DFT results

compound  system  method  remark  result
clean C54-TiSi2(001) slab  Cl atom (bonded to Ti of the surface) of reacted WCl5 (split into Cl4W (on Si and Ti) and Cl (on Ti)), coverage = 0.64/nm2  PBEsol ΔSCF on r2SCAN+rVV10 geometries  its lab check passed, but had no case like this; the thin slab distorts; the surface is metastable, as it has a lower form; other products may be lower  Cl 2p3/2 BE (vs. E_F, one-point calibration to experiment) 198.13 eV
pristine Co(0001)  Cl atom (bonded to 3 Co of the surface) of the adsorbed product of the step BCl3 → BCl2* + Cl*, coverage = 1.19/nm2  PBEsol ΔSCF on r2SCAN+rVV10 geometries  its lab check passed, but had no case like this; the product may have lower forms  Cl 2p3/2 BE (vs. E_F, one-point calibration to experiment) 198.78 eV
Si-terminated bare CoSi2(111) surface (outermost trilayer Si-Co-Si)  Cl atom (bonded to Mo, and to Si of the surface; one of 2 alike) of intact adsorbed MoOCl4, coverage = 0.91/nm2  RPBE ΔSCF on r2SCAN+rVV10 geometries  its lab check passed, but had no case like this; partly dissociated, with a bond stretched by over 18%; at best metastable, as a reacted form is lower  Cl 2p3/2 BE (vs. E_F, one-point calibration to experiment) 198.73 eV
Al2O3 on InGaZnO4 (both amorphous)  added Cl atom (bonded to 2 Ga at 2.55 to 2.62 Å and 1 In at 2.58 Å; 2.0 Å into the amorphous InGaZnO4 from the interface) at an O vacancy with added 2 Cl (charge 0; 0.4 Å into the amorphous InGaZnO4 from the interface) in a stack  HSE06 ΔSCF  atoms' shifts narrowly missed their lab check; one small model of the interface; includes a wider rearrangement of the stack  Cl 2p3/2 BE vs. amorphous InGaZnO4 VBM (calibrated to one measured line) 195.95 eV
clean (0001) surface of β-Si3N4  Cl atom (bonded to Ta; Cl-Ta 2.30 Å) of intact adsorbed TaCl5, coverage = 0.67/nm2  HSE06 ΔSCF on r2SCAN+rVV10 geometries  its lab check passed, but had no case like this; the surface is metastable, as it has a lower form; partly dissociated, with a bond stretched by over 18%; less sure, as electrons probably drifted into a level that the hole pulls down  Cl 2p3/2 core-level binding energy (CLBE, from the surface's pre-adsorption vacuum level, aligned to one measured peak) 205.29 eV
amorphous HfO2 with 6.7 OH per nm²  Cl atom (in Cl2Hf; bonded to Hf, and to Hf of the surface) of the adsorbed product of the step O-H* + O-HfCl3* → (O)2HfCl2* + HCl (earlier: HfCl4 binds at O-H and loses Cl as HCl), coverage 0.84 per nm²  HSE06 ΔSCF on r2SCAN+rVV10 geometries  its lab check passed, but had no case like this; one small patch, and a learned potential made the glass; the product may have lower forms  Cl 2p3/2 core-level binding energy (CLBE, from the surface's pre-adsorption vacuum level, aligned to one measured peak) 203.19 eV
non-passivated (11-20) surface of 4H-SiC  Cl atom (in ClH2Si; bonded to Si, and to Si of the surface) of reacted SiH2Cl2 (split into ClH2Si (on C and Si) and Cl (on Si)), coverage = 0.93/nm2  r2SCAN ΔSCF on r2SCAN+rVV10 geometries  its lab check passed, but had no case like this; other products may be lower  Cl 2p3/2 core-level binding energy (CLBE, from the surface's pre-adsorption vacuum level, aligned to one measured peak) 206.06 eV
pristine monoclinic ZrO2(-111)  Cl atom (bonded to Si, and to Zr of the surface; one of 3 alike) of intact adsorbed Si2Cl6, coverage = 0.75/nm2  PBEsol ΔSCF on r2SCAN+rVV10 geometries  its lab check passed, but had no case like this; at best metastable, as a reacted form is lower  Cl 2p3/2 core-level binding energy (CLBE, from the surface's pre-adsorption vacuum level, aligned to one measured peak) 204.62 eV
bare TiN(100)  Cl atom (bonded to Sn, and to Ti of the surface; one of 4 alike) of intact adsorbed SnCl4, coverage 0.86 per nm²  PBEsol ΔSCF on r2SCAN+rVV10 geometries  its lab check passed, but had no case like this  Cl 2p3/2 BE (vs. E_F, one-point calibration to experiment) 198.86 eV
hydroxylated alpha-phase Al2O3 (0001) with 15.3 × 10¹⁴ bridging OH groups per cm²  Cl atom (in CH3AlClO3; bonded to Al; accepting 2 H bonds from O) of the adsorbed product of the step O-AlMeCl* + O3 → O-AlCl(CH2-OOOH)* (earlier: AlMe2Cl monomer binds at O-H and loses Me as CH4), coverage = 0.73/nm2  PBEsol ΔSCF on r2SCAN+rVV10 geometries  its lab check passed, but had no case like this; the product may have lower forms  Cl 2p3/2 core-level binding energy (CLBE, from the surface's pre-adsorption vacuum level, aligned to one measured peak) 202.36 eV
bare (100)-oriented germanium surface with asymmetric dimers in a primitive (2×2) pattern  Cl atom (in AlCl2; bonded to Al; one of 2 alike) of the adsorbed product of the step AlCl3 → AlCl2* + Cl*, coverage = 0.78/nm2  PBEsol ΔSCF on r2SCAN+rVV10 geometries  its lab check passed, but had no case like this; the product may have lower forms  Cl 2p3/2 core-level binding energy (CLBE, from the surface's pre-adsorption vacuum level, aligned to one measured peak) 203.16 eV
(100) surface of Si0.5Ge0.5 with each dimer capped by OH at silicon and H at germanium, the groups alternating sides along the row  Cl atom (in Cl3Ti; bonded to Ti; accepting an H bond from O; one of 3 alike) of the adsorbed product of the step O-H* + TiCl4 → O-TiCl3* + HCl, coverage = 0.82/nm2  PBEsol ΔSCF on r2SCAN+rVV10 geometries  its lab check passed, but had no case like this; one random arrangement of the alloy; the product may have lower forms; less sure, as electrons probably drifted into a level that the hole pulls down  Cl 2p3/2 core-level binding energy (CLBE, from the surface's pre-adsorption vacuum level, aligned to one measured peak) 203.80 eV
clean InP(110)  Cl atom (bonded to Mo; Cl-Mo 2.28 Å) of intact adsorbed MoO2Cl2, coverage = 0.68/nm2  r2SCAN ΔSCF on r2SCAN+rVV10 geometries  its lab check passed, but had no case like this; less sure, as electrons probably drifted into a level that the hole pulls down  Cl 2p3/2 core-level binding energy (CLBE, from the surface's pre-adsorption vacuum level, aligned to one measured peak) 203.60 eV
bare Au(111)  Cl atom (in Cl4Mo; bonded to Mo; Cl-Mo 2.31 Å) of the adsorbed product of the step MoCl5 → MoCl4* + Cl*, coverage 0.86 per nm²  PBEsol ΔSCF on r2SCAN+rVV10 geometries  its lab check passed, but had no case like this; the real surface's full reconstruction is left out; the product may have lower forms  Cl 2p3/2 BE (vs. E_F, one-point calibration to experiment) 197.93 eV
Mo(110) with one threefold-site O atom per two top-layer Mo atoms (2×1 periodicity)  Cl atom (in Cl4W; bonded to W, and to 2 Mo of the surface) of reacted WCl5 (split into Cl4W (on Mo and O) and Cl (on Mo)), coverage = 0.89/nm2  PBEsol ΔSCF on r2SCAN+rVV10 geometries  its lab check passed, but had no case like this; other products may be lower  Cl 2p3/2 BE (vs. E_F, one-point calibration to experiment) 199.16 eV
chlorinated rutile TiO2(110), with 2.6 terminal Cl and 2.6 bridging Cl per nm²  surface Cl atom (bonded to Cl and Ti; 0.1 Å above the adsorbate-free surface's top heavy atom) beside reacted F2 (split into 2 × F (on Ti)), coverage = 0.87/nm2  r2SCAN ΔSCF on r2SCAN+rVV10 geometries  its lab check passed, but had no case like this; other products may be lower; less sure, as electrons probably drifted into a level that the hole pulls down  Cl 2p3/2 core-level binding energy (CLBE, from the surface's pre-adsorption vacuum level, aligned to one measured peak) 206.43 eV
pristine Rh(111)  Cl atom (in Cl4W; bonded to W) of the adsorbed product of the step WCl5 → WCl4* + Cl*, coverage = 1.01/nm2  PBEsol ΔSCF on r2SCAN+rVV10 geometries  its lab check passed, but had no case like this; the product may have lower forms  Cl 2p3/2 BE (vs. E_F, one-point calibration to experiment) 198.28 eV
Ir(111), with a quarter layer of O in fcc hollows (2×2)  Cl atom (bonded to Sn, and to Ir of the surface; one of 2 alike) of intact adsorbed SnCl4, coverage 0.98 per nm²  r2SCAN ΔSCF on r2SCAN+rVV10 geometries  its lab check passed, but had no case like this; at best metastable, as a reacted form is lower  Cl 2p3/2 BE (vs. E_F, one-point calibration to experiment) 197.65 eV
bare β-Ga2O3(010)  Cl atom (bonded to 2 Ga of the surface) of reacted TaCl5 (split into Cl4Ta (on Ga and O) and Cl (on Ga)), coverage 0.73 per nm²  r2SCAN ΔSCF on r2SCAN+rVV10 geometries  its lab check passed, but had no case like this; the surface is metastable, as it has a lower form; other products may be lower  Cl 2p3/2 core-level binding energy (CLBE, from the surface's pre-adsorption vacuum level, aligned to one measured peak) 205.52 eV
W(110) with one threefold-site O atom per two top-layer W atoms (2×1 periodicity)  Cl atom (bonded to 3 W of the surface) of the adsorbed product of the step HfCl4 → HfCl3* + Cl*, coverage = 0.88/nm2  r2SCAN ΔSCF on r2SCAN+rVV10 geometries  its lab check passed, but had no case like this; the product may have lower forms  Cl 2p3/2 BE (vs. E_F, one-point calibration to experiment) 199.18 eV